Simulation summary

Q: What does r²SCANh give for trigonal CrLiTe2 (space group P-3m1, no. 164)?
A: The r²SCANh bandgap Eg is 0.92 eV and the Eg,dir − Eg (r2SCANh) is 0.38 eV.

Task: estimate the r²SCANh result for tetragonal FeO2Tl (space group I-42d, no. 122).
Answer: r²SCANh bandgap Eg 3.11 eV and Eg,dir − Eg (r2SCANh) 0.07 eV